First-principles data

crystal & space group & case & method & remark & result \\
\hline
stack of α-In2Se3-type Ga2Se3 (fourfold side down), α-In2Se3-type Ga2Se3 (fourfold side up) and α-In2Se3-type Ga2Se3 (fourfold side down) (bottom to top) in AbBcA BaCcB CaAbC stacking & - & stacking order: bottom → top, anions: uppercase & rev-vdW-DF2 with spin-orbit coupling & not checked against measurements & valence band edge position E$_V$ relative to E$_{vac}$ above the slab (at 0.33 of the path from Γ to M) -6.117 eV; wavefunction weight on layer 1 from the bottom at the valence band edge E$_v$ 74 %; wavefunction weight on layer 2 from the bottom at the valence band edge E$_v$ 26 %; wavefunction weight on layer 3 from the bottom at the valence band edge E$_v$ 0.00 %; conduction band edge at Γ with respect to the vacuum level above the slab -5.531 eV; CBM weight on layer 1 from the bottom 21 % \\
intermediate of the gas-phase protolysis PtCl2(CO)2 + CH3CH(CH3)OH → Pt(CH3CH(CH3)O)Cl(CO)2 + HCl & - & singlet electronic state, H still bonded to O and Pt newly bonded to O, no other reacting bonds present & r2SCAN-D4//ωB97X-D3(BJ) & not checked against measurements & ΔH_298 with respect to the isolated reactants 57.4 kJ mol⁻¹ \\
initially unpassivated ruthenium (0001) surface with sulfur adsorbed to an areal density of 11.9 atoms/nm² & - & A = 0.76 nm² per surface cell & r2SCAN+rVV10 & a rebuilt layer, which a real surface needn't reach & initial mean Bader charge of surface Ru later bonded to 1 added S -0.01 e; avg. Bader partial charge, surface Ru carrying 1 added S, after modification 0.15 e; avg. Ru-Ru back bond length, surface before modification, intact bonds, surface Ru with 1 added S 2.659 Å; mean Ru–Ru back-bond length after modification, intact back bonds of surface Ru bonded to 1 added S 2.692 Å \\
hydroxylated α-cristobalite SiO$_2$(101) with 4.9 single silanols per nm² & - & reaction O-Ru(EtCp)* + H2O + H2O → O-Ru(OH)* + EtCpH + H2O (co-reactant's ligand exchange; following O-H* + Ru(EtCp)(dmpd) → O-Ru(EtCp)* + Hdmpd; the grafted Ru is bonded to one O and one OH of the surface; dmpd = 2,4-dimethylpentadienyl), lateral cell area of 1.63 nm² & RPBE//r2SCAN+rVV10 & not checked against measurements & co-adsorption energy of both molecules before reaction, negative if bound -0.83 eV \\
dissociative electron attachment to gas-phase CoCl(OH) yielding Co(OH)⁻ + Cl & - & - & CCSD(T)//ωB97X-D3(BJ) & not checked against measurements & thermochemical threshold E$_{th}$(0 K) 3.32 eV \\
diamond cubic Si & Fd-3m & Al on Si's site next to B on Si's site, in its lowest form at each charge & r2SCAN & the pair may not be bound & lowest of the three principal elastic dipole components, charge -2, Fermi level pinned to the VBM (positive = lattice dilation) -8.1 eV; middle of the three eigenvalues of the elastic dipole P, charge state q = -2, Fermi level pinned at the VBM, P > 0 for expansion -8.1 eV; most positive principal value of the elastic dipole tensor for charge state -2, Fermi level pinned at the VBM (positive for an expansive defect) -7.2 eV \\
chlorine substituting for oxygen in amorphous InGaZnO$_4$ & - & O site originally coordinated by Ga (1.86 Å), Zn (1.97 Å) and In (2.21 Å) & HSE06 & a learned potential made the glass; not checked against measurements; one site in one model; in a larger cell the conduction band may take its electrons; includes a lasting rearrangement of the glass & E$_{CBM}$ - E(+1/−1) -0.68 eV \\
SnO2 (P42/mnm) with F on 1.56% of the O sites (8.6×10²⁰ cm⁻³) & - & periodic array of neutral dopants, at the undoped r2SCAN lattice, no spin-orbit coupling & TASK on r2SCAN geometries & not checked against measurements & free electrons per dopant 1 \\
reaction Ni(tmeda)(CH3)Cl* + H* → Ni(tmeda)Cl* + CH4* on Al/Ni-terminated NiAl(110) & - & tmeda: tetramethylethylenediamine & rev-vdW-DF2 & this method puts whole depositions too far uphill; a bond is so stretched that an adsorbate may be little more than its pieces & reaction energy with each species adsorbed separately -1.29 eV \\
N$_2$H$_4$ adsorbate on W(110) & - & - & RPBE//rev-vdW-DF2 & the same calculation in rev-vdW-DF2 missed its lab check on binding energies & G$_{ads}$ (harmonic), 10 Pa, 200 °C 0.27 eV; G$_{ads}$ (harmonic), 10 Pa, 300 °C 0.53 eV; G$_{ads}$ (harmonic), 10 Pa, 400 °C 0.79 eV \\
single gas-phase pair of neutral F and Hg atoms & - & lowest electronic state found, positive when Hg carries the partial positive charge & scalar-relativistic r2SCAN & - & dipole moment μ at an interatomic distance of 0.25 Å -0.36 D; dipole moment μ at an interatomic distance of 0.3 Å -1.37 D; dipole moment μ at an interatomic distance of 0.35 Å -1.77 D; dipole moment μ at an interatomic distance of 0.4 Å 3.45 D; dipole moment μ at an interatomic distance of 0.45 Å 3.15 D; dipole moment μ at an interatomic distance of 0.5 Å 3.13 D \\
CH$_3$CH$_2$CH$_3$* dissociation into CH$_3$CHCH$_3$* and H* on the Si-terminated C49-TiSi$_2$(021) surface (a < c < b) & - & - & harmonic transition-state theory on RPBE//rev-vdW-DF2 & the reactant is unbound in this method, so this means little & base-10 logarithm of the forward reaction rate constant in s⁻¹ at 200 °C -5.2; base-10 logarithm of the forward reaction rate constant in s⁻¹ at 300 °C -2.1; base-10 logarithm of the forward reaction rate constant in s⁻¹ at 400 °C 0.0 \\